DFT results

formula, system, functional, remark, N 1s core-level shift (CLS) with respect to nitrogen bonded to 2 C and one Al in the free tris(dimethylamido)aluminium molecule [eV]
non-crystalline SiO2 carrying 4.1 OH per nm² of surface, "N atom (bonded to 2 C and Al, and to Si of the surface) of intact adsorbed Al(NMe2)3, coverage 0.69 per nm²", PBEsol ΔSCF on r2SCAN+rVV10 geometries, "not checked against measurements; one small patch, and a learned potential made the glass; the surface is metastable, as it has a lower form; at best metastable, as a reacted form is lower", 0.83